| Compound | Space group | System | Theory | Ionisation energy [eV] |
|---|---|---|---|---|
| calcium tungstate (CaWO4) | P2/c | (001) facet, O termination above O, from the bulk band edges | HSE06 | 8.55 |